DFT results

A substitutional hafnium impurity at the zirconium site in V2Zr (I41/amd, No. 141) (+2.4% (001) epitaxial strain, dopant fraction 1/8) was studied in DFT (PBEsol), where its substitutional energy equals -0.05 eV.

Bi substituting for Cd in Na2CdPb (F-43m) (1 in 8) was studied in SCAN (remark: doubtful: it includes the strain energy of another functional's geometry), where its substitutional energy equals 0.52 eV.

Within DFT (PBE), a substitutional arsenic impurity at the selenium site (site 2 of 5) in Cd4Hg2SSe5 (P3m1, No. 156) (1 out of 15) is found to have a substitutional energy of 1.96 eV.

Within SevenNet-0 (machine-learned potential), a substitutional palladium impurity at the platinum site in Pt2Si3 (P63/mmc, No. 194) (1 out of 12) is found to have a substitutional energy of 0.38 eV.

Within PET-MAD-S 1.6 (machine-learned potential), Au substituting for Ge (site 1 of 2) in SnGe2SeTe2 (Cm) (1 in 8) is found to have a substitutional energy of 0.12 eV.

Within r²SCAN+SOC, a substitutional tantalum impurity at the niobium site in NbP (I41md, No. 109) (1 out of 18) (remark: doubtful: it includes the strain energy of another functional's geometry) is found to have a substitutional energy of 0.17 eV.

F substituting for O (site 1 of 3) in beta-Ga2O3 (C2/m) (1 in 18) was studied in r²SCAN+D3(BJ) (remark: doubtful: it includes the strain energy of another functional's geometry), where its substitutional energy equals 1.61 eV.

A substitutional tellurium impurity at the sulfur site (next to 3 Nb) in NbS4Sn (P-3m1, No. 164) (1 out of 16) was studied in SevenNet-l3i5 (machine-learned potential) (remark: doubtful: it includes the strain energy of another functional's geometry), where its substitutional energy equals 0.53 eV.

Within MACE-MPA-0 (machine-learned potential), a substitutional tin impurity at the aluminum site (site 2 of 3) in Al3Ga3PSb5 (P3m1, No. 156) (1 out of 9) is found to have a substitutional energy of 0.66 eV.

K substituting for Ba in Ba2MgB6O12 (R-3) (1 in 4) was studied in DFT (PBE), where its substitutional energy equals 4.72 eV.

A substitutional bismuth impurity at the selenium site (site 1 of 2) in Mo2S2SeTe (P3m1, No. 156) (1 out of 6) was studied in rVV10, where its substitutional energy equals 1.97 eV.

Within vdW-DF-cx, a substitutional gallium impurity at the tantalum site (site 2 of 2) in CTa (P63mc, No. 186) (1 out of 16) (remark: doubtful: it includes the strain energy of another functional's geometry) is found to have a substitutional energy of 2.15 eV.